| Crystal | System | Method | Remark | Initial-state O 1s binding-energy shift (relative to its element's mean in the defect-free film) [eV] | Initial-state O 1s binding-energy shift (relative to the same atom without the defect) [eV] |
|---|---|---|---|---|---|
| non-crystalline In-Ga oxide of metal composition In:Ga = 1:1 | O atom (bonded to 3 In and 1 Ga; 3.51 Å from the defect) at an O vacancy with one H 3.2 Å away (charge -1; as H on metal; the missing O was bonded to 3 In and 1 Ga; the metals nearest to the vacant site are Ga at 1.7 Å, In at 1.8 Å, In at 2.5 Å, Ga at 3.6 Å and Ga at 3.7 Å) | r2SCAN | not checked against measurements; a learned potential made the glass; metals trap two of the electrons, and in HSE06 such forms are almost never as stable as charge +1; without the cell's charged background, about 0.2 eV higher per unit of positive charge; with the core hole its sign may differ | -0.04 | -0.19 |
| amorphous mixed oxide of indium, gallium and zinc in the atomic proportions 3:2:1 | O atom (bonded to 3 In and 1 Ga; 2.55 Å from the defect) at interstitial H (charge +1; as a hydroxyl; nearest metals Ga at 2.5 Å, In at 2.6 Å, Ga at 2.6 Å, In at 2.7 Å and In at 2.8 Å) | r2SCAN | not checked against measurements; a learned potential made the glass; without the cell's charged background, about 0.2 eV higher per unit of positive charge; with the core hole its sign may differ | -0.11 | -0.05 |
| non-crystalline In-Ga oxide of metal composition In:Ga = 1:5 | O atom (bonded to 1 In and 2 Ga; 3.91 Å from the defect) at an O vacancy (charge +2; the missing O was bonded to 3 Ga; nearest metals Ga at 2.1 Å, Ga at 2.3 Å, Ga at 2.7 Å, Ga at 2.7 Å and Ga at 3.8 Å) | r2SCAN | not checked against measurements; a learned potential made the glass; without the cell's charged background, about 0.2 eV higher per unit of positive charge; with the core hole its sign may differ | -0.04 | 0.53 |
| non-crystalline Ga-Zn oxide of metal composition Ga:Zn = 1:5 | O atom (bonded to 3 Zn; 3.91 Å from the defect) at interstitial H (charge -1; as a hydroxyl; nearest metals Zn at 2.4 Å, Zn at 2.5 Å, Zn at 2.5 Å, Zn at 2.8 Å and Zn at 3.1 Å) | r2SCAN | not checked against measurements; a learned potential made the glass; it may ionize in a larger cell; metals trap two of the electrons, and in HSE06 such forms are almost never as stable as charge +1; without the cell's charged background, about 0.2 eV higher per unit of positive charge; with the core hole its sign may differ | -0.89 | 0.03 |
| amorphous mixed oxide of indium, gallium and zinc in the atomic proportions 2:3:1 | O atom (bonded to 2 In and 1 Ga; 3.96 Å from the defect) at an O vacancy holding one H (charge +1; as H on metal; the missing O was bonded to 1 In and 2 Ga; nearest metals Ga at 1.8 Å, In at 1.9 Å, Ga at 2.8 Å, Ga at 3.3 Å and Ga at 3.4 Å) | r2SCAN | not checked against measurements; a learned potential made the glass; without the cell's charged background, about 0.2 eV higher per unit of positive charge; with the core hole its sign may differ | -0.17 | -0.14 |
| melt-quenched amorphous InGaZnO4 (quench rate 270 K/ps) | O atom (bonded to 1 In, 1 Ga and 1 Zn; to 1 In, 1 Ga and 2 Zn without the defect; 3.47 Å from the defect) at an O vacancy with one H 4.0 Å away (charge +1; as H on metal; the missing O was bonded to 1 In and 2 Zn; the metals nearest to the vacant site are Zn at 1.8 Å, In at 2.2 Å, Zn at 2.3 Å, In at 2.8 Å and Ga at 3.1 Å) | r2SCAN | not checked against measurements; a learned potential made the glass; includes a lasting rearrangement of the glass; without the cell's charged background, about 0.2 eV higher per unit of positive charge; with the core hole its sign may differ | -0.03 | 0.03 |
| non-crystalline In-Ga oxide of metal composition In:Ga = 2:1 | O atom (neighbours Ga at 1.90 Å (which has 4 O), Ga at 1.90 Å (4 O), In at 2.08 Å (6 O); 2.56 Å from the defect) at an O vacancy holding one H (charge -1; as H on metal; the missing O was bonded to 1 In and 2 Ga; nearest metals Ga at 1.8 Å, Ga at 2.0 Å, In at 2.4 Å, Ga at 2.8 Å and In at 3.1 Å) | r2SCAN | not checked against measurements; a learned potential made the glass; it may ionize in a larger cell; metals trap two of the electrons, and in HSE06 such forms are almost never as stable as charge +1; without the cell's charged background, about 0.2 eV higher per unit of positive charge; with the core hole its sign may differ | -0.07 | -0.34 |
| amorphous In-Ga-Zn oxide (In:Ga:Zn = 2:1:3) | O atom (bonded to 2 In, 1 Ga and 1 Zn; 2.83 Å from the defect) at an O vacancy holding one H (charge +1; as H on metal; the missing O was bonded to 2 In and 1 Ga; nearest metals In at 2.1 Å, In at 2.3 Å, Ga at 2.7 Å, Zn at 3.0 Å and Ga at 3.2 Å) | r2SCAN | not checked against measurements; a learned potential made the glass; includes a lasting rearrangement of the glass; without the cell's charged background, about 0.2 eV higher per unit of positive charge; with the core hole its sign may differ | -0.31 | 0.19 |
| amorphous mixed oxide of indium, gallium and zinc in the atomic proportions 1:4:1 | O atom (bonded to 1 In and 2 Ga; 3.16 Å from the defect) at an O vacancy (charge +2; the missing O was bonded to 1 Ga and 2 Zn; nearest metals Ga at 2.2 Å, Zn at 2.4 Å, Zn at 2.6 Å, Ga at 3.2 Å and Ga at 3.5 Å) | r2SCAN | not checked against measurements; a learned potential made the glass; includes a lasting rearrangement of the glass; without the cell's charged background, about 0.2 eV higher per unit of positive charge; with the core hole its sign may differ | -0.02 | 0.29 |
| amorphous mixed oxide of indium, gallium and zinc in the atomic proportions 1:3:6 | O atom (bonded to 2 Ga and 1 Zn; 3.02 Å from the defect) at an O vacancy holding one H (charge +1; as H on metal; the missing O was bonded to 4 Zn; nearest metals Zn at 2.0 Å, Zn at 2.0 Å, Zn at 2.9 Å, Zn at 2.9 Å and Zn at 3.3 Å) | r2SCAN | not checked against measurements; a learned potential made the glass; without the cell's charged background, about 0.2 eV higher per unit of positive charge; with the core hole its sign may differ | -0.13 | -0.04 |
| non-crystalline In-Zn oxide of metal composition In:Zn = 1:2 | O atom (bonded to 2 In and 2 Zn; 3.07 Å from the defect) at an O vacancy holding one H (charge -1; as H on metal; the missing O was bonded to 5 Zn; nearest metals Zn at 1.8 Å, Zn at 1.9 Å, Zn at 2.1 Å, Zn at 2.2 Å and Zn at 2.3 Å) | r2SCAN | not checked against measurements; a learned potential made the glass; it may ionize in a larger cell; metals trap two of the electrons, and in HSE06 such forms are almost never as stable as charge +1; without the cell's charged background, about 0.2 eV higher per unit of positive charge; with the core hole its sign may differ | 0.14 | 0.01 |
| amorphous Ga-Zn oxide (Ga:Zn = 5:1) | O atom (of a hydroxyl; neighbours Ga at 1.84 Å (which has 4 O), Zn at 2.08 Å (4 O); H at 0.981 Å; 0.98 Å from the defect) at interstitial H (charge +1; as a hydroxyl; nearest metals Ga at 2.4 Å, Zn at 2.5 Å, Ga at 3.0 Å, Ga at 3.1 Å and Ga at 3.2 Å) | r2SCAN | not checked against measurements; a learned potential made the glass; without the cell's charged background, about 0.2 eV higher per unit of positive charge; with the core hole its sign may differ | 1.09 | 1.50 |
| amorphous mixed oxide of indium, gallium and zinc in the atomic proportions 5:1:6 | O atom (bonded to 2 In and 2 Zn; 3.67 Å from the defect) at an O vacancy holding one H (charge -1; as H on metal; the missing O was bonded to 2 In and 2 Zn; nearest metals Zn at 1.8 Å, In at 1.9 Å, In at 1.9 Å, Zn at 2.5 Å and Zn at 3.1 Å) | r2SCAN | not checked against measurements; a learned potential made the glass; the structure isn't a minimum in HSE06; metals trap two of the electrons, and in HSE06 such forms are almost never as stable as charge +1; without the cell's charged background, about 0.2 eV higher per unit of positive charge; with the core hole its sign may differ | 0.06 | -0.10 |
| amorphous In-Ga-Zn oxide (In:Ga:Zn = 10:1:1) | O atom (bonded to 3 In; 3.01 Å from the defect) at interstitial H (charge +1; as a hydroxyl; nearest metals In at 2.6 Å, In at 2.6 Å, Zn at 2.7 Å, In at 2.8 Å and In at 3.3 Å) | r2SCAN | not checked against measurements; a learned potential made the glass; without the cell's charged background, about 0.2 eV higher per unit of positive charge; with the core hole its sign may differ | 0.06 | 0.10 |
| non-crystalline In-Ga oxide of metal composition In:Ga = 3:1 | O atom (bonded to 3 In; 2.49 Å from the defect) at an O vacancy holding two H (charge 0; as two H on metals; the missing O was bonded to 3 In and 1 Ga; nearest metals Ga at 2.1 Å, In at 2.2 Å, In at 2.2 Å, In at 2.3 Å and In at 3.6 Å) | r2SCAN | not checked against measurements; a learned potential made the glass; with the core hole its sign may differ | -0.56 | -0.10 |
| non-crystalline Ga-Zn oxide of metal composition Ga:Zn = 2:1 | O atom (bonded to 3 Ga and 1 Zn; 2.76 Å from the defect) at an O vacancy holding one H (charge +1; as H on metal; the missing O was bonded to 2 Ga and 2 Zn; nearest metals Ga at 1.7 Å, Ga at 2.2 Å, Zn at 2.5 Å, Zn at 2.5 Å and Zn at 2.9 Å) | r2SCAN | not checked against measurements; a learned potential made the glass; without the cell's charged background, about 0.2 eV higher per unit of positive charge; with the core hole its sign may differ | 0.25 | 0.03 |
| amorphous mixed oxide of indium, gallium and zinc in the atomic proportions 2:1:2 | O atom (of a hydroxyl; neighbours Zn at 1.98 Å (which has 4 O), In at 2.31 Å (5 O), In at 2.49 Å (5 O); H at 0.978 Å; 0.98 Å from the defect) at interstitial H (charge -1; as a hydroxyl; nearest metals Zn at 2.4 Å, In at 2.5 Å, Zn at 2.7 Å, In at 2.9 Å and In at 3.0 Å) | r2SCAN | not checked against measurements; a learned potential made the glass; it may ionize in a larger cell; metals trap two of the electrons, and in HSE06 such forms are almost never as stable as charge +1; without the cell's charged background, about 0.2 eV higher per unit of positive charge; with the core hole its sign may differ | 0.56 | 0.28 |
| amorphous Ga-Zn oxide (Ga:Zn = 1:1) | O atom (bonded to 1 Ga and 2 Zn; 3.76 Å from the defect) at interstitial H (charge -1; as H on metal; nearest metals Zn at 1.7 Å, Ga at 1.8 Å, Zn at 3.1 Å, Zn at 3.2 Å and Ga at 3.2 Å) | r2SCAN | not checked against measurements; a learned potential made the glass; usually not the lowest form at this charge; without the cell's charged background, about 0.2 eV higher per unit of positive charge; with the core hole its sign may differ | -0.27 | -0.01 |
| amorphous In-Zn oxide (In:Zn = 1:5) | O atom (bonded to 1 In and 3 Zn; 3.07 Å from the defect) at an O vacancy (charge +2; the missing O was bonded to 1 In and 2 Zn; nearest metals In at 2.1 Å, Zn at 2.3 Å, Zn at 2.4 Å, Zn at 3.1 Å and Zn at 3.1 Å) | r2SCAN | not checked against measurements; a learned potential made the glass; without the cell's charged background, about 0.2 eV higher per unit of positive charge; with the core hole its sign may differ | 0.04 | -0.19 |
| non-crystalline In-Ga oxide of metal composition In:Ga = 1:2 | O atom (bonded to 2 In and 1 Ga; 3.47 Å from the defect) at an O vacancy (charge 0; the missing O was bonded to 2 Ga; nearest metals Ga at 1.6 Å, Ga at 1.7 Å, Ga at 2.6 Å, In at 3.3 Å and In at 3.5 Å) | r2SCAN | not checked against measurements; a learned potential made the glass; with the core hole its sign may differ | -0.08 | -0.11 |
| non-crystalline In-Zn oxide of metal composition In:Zn = 5:1 | O atom (bonded to 4 In; 3.64 Å from the defect) at interstitial H (charge -1; as a hydroxyl; nearest metals In at 2.6 Å, In at 3.0 Å, In at 3.0 Å, In at 3.3 Å and In at 3.3 Å) | r2SCAN | not checked against measurements; a learned potential made the glass; the structure isn't a minimum in HSE06; it may ionize in a larger cell; metals trap two of the electrons, and in HSE06 such forms are almost never as stable as charge +1; includes a lasting rearrangement of the glass; without the cell's charged background, about 0.2 eV higher per unit of positive charge; with the core hole its sign may differ | 0.39 | 0.21 |
| non-crystalline In-Zn oxide of metal composition In:Zn = 2:1 | O atom (bonded to 4 In; 3.21 Å from the defect) at two interstitial H from a split H2 (charge 0; as one H on metal and a hydroxyl; the metals nearest to either H are Zn at 1.7 Å, In at 2.1 Å, In at 2.6 Å, In at 2.8 Å and In at 2.9 Å) | r2SCAN | not checked against measurements; a learned potential made the glass; with the core hole its sign may differ | 0.25 | 0.27 |
| non-crystalline Ga-Zn oxide of metal composition Ga:Zn = 1:2 | O atom (bonded to 2 Ga and 1 Zn; 2.83 Å from the defect) at an O vacancy holding one H (charge -1; as H on metal; the missing O was bonded to 1 Ga and 3 Zn; nearest metals Zn at 1.8 Å, Zn at 1.9 Å, Zn at 1.9 Å, Ga at 2.3 Å and Zn at 3.2 Å) | r2SCAN | not checked against measurements; a learned potential made the glass; metals trap two of the electrons, and in HSE06 such forms are almost never as stable as charge +1; without the cell's charged background, about 0.2 eV higher per unit of positive charge; with the core hole its sign may differ | -0.05 | -0.15 |
| amorphous mixed oxide of indium, gallium and zinc in the atomic proportions 4:1:1 | O atom (bonded to 1 In and 2 Ga; 2.86 Å from the defect) at an O vacancy (charge +2; the missing O was bonded to 2 In and 1 Ga; nearest metals In at 2.5 Å, Ga at 2.6 Å, In at 2.6 Å, In at 3.2 Å and In at 3.5 Å) | r2SCAN | not checked against measurements; a learned potential made the glass; without the cell's charged background, about 0.2 eV higher per unit of positive charge; with the core hole its sign may differ | 0.51 | 0.43 |
| amorphous Ga2O3 | O atom (bonded to 3 Ga; 2.93 Å from the defect) at an O vacancy with one H 3.0 Å away (charge -1; as H on metal; the missing O was bonded to 3 Ga; the metals nearest to the vacant site are Ga at 1.0 Å, Ga at 1.8 Å, Ga at 2.5 Å, Ga at 3.0 Å and Ga at 3.2 Å) | r2SCAN | not checked against measurements; a learned potential made the glass; metals trap two of the electrons; includes a lasting rearrangement of the glass; without the cell's charged background, about 0.2 eV higher per unit of positive charge; with the core hole its sign may differ | -0.78 | -0.18 |
| non-crystalline In-Zn oxide of metal composition In:Zn = 1:1 | O atom (bonded to 2 In and 1 Zn; 3.63 Å from the defect) at an O vacancy holding two H (charge 0; as two H on metals; the missing O was bonded to 3 In; nearest metals In at 1.9 Å, In at 2.3 Å, In at 2.4 Å, Zn at 3.2 Å and Zn at 3.3 Å) | r2SCAN | not checked against measurements; a learned potential made the glass; includes a lasting rearrangement of the glass; with the core hole its sign may differ | 0.10 | 0.03 |
| amorphous In2O3 | O atom (bonded to 4 In; 2.50 Å from the defect) at interstitial H (charge -1; as a hydroxyl; nearest metals In at 2.5 Å, In at 2.6 Å, In at 2.6 Å, In at 2.7 Å and In at 3.0 Å) | r2SCAN | not checked against measurements; a learned potential made the glass; it may ionize in a larger cell; metals trap two of the electrons, and in HSE06 such forms are almost never as stable as charge +1; includes a lasting rearrangement of the glass; without the cell's charged background, about 0.2 eV higher per unit of positive charge; with the core hole its sign may differ | -0.13 | -0.17 |
| amorphous mixed oxide of indium, gallium and zinc in the atomic proportions 1:2:1 | O atom (bonded to 1 In, 2 Ga and 1 Zn; 2.91 Å from the defect) at interstitial H (charge +1; as a hydroxyl; nearest metals Ga at 2.3 Å, Ga at 2.4 Å, In at 2.8 Å, Ga at 2.9 Å and In at 3.0 Å) | r2SCAN | not checked against measurements; a learned potential made the glass; includes a lasting rearrangement of the glass; without the cell's charged background, about 0.2 eV higher per unit of positive charge; with the core hole its sign may differ | -0.28 | -0.01 |